| formula | space group | theory | remark | energy of formation [eV/atom] | expt. |
|---|---|---|---|---|---|
| MgCdZnTe3 | No. 1 | AM05 | doubtful: it includes the strain energy of another functional's geometry | -0.46 | - |
| LaCo2In2B | No. 123 | LDA | doubtful: it includes the strain energy of another functional's geometry | -0.25 | - |
| Al3NO3 | No. 166 | PBEsol | - | -2.58 | - |
| Sn2TaSe4Te2 | No. 12 | HSE06 | doubtful: it includes the strain energy of another functional's geometry | -0.39 | - |
| B-tantalum pentoxide | - | PBEsol | - | -2.89 | Ta2O5 (phase not stated): formation enthalpy = -489 kcal/mol (298 K) |
| Sc2HfCdC | P4/mmm | LDA | - | -0.51 | - |
| LuRuZn2 | No. 139 | rev-vdW-DF2 | - | -0.31 | - |
| Mg5ScPd3Zn3 | No. 44 | PET-OMat-S (machine-learned potential) | - | -0.45 | - |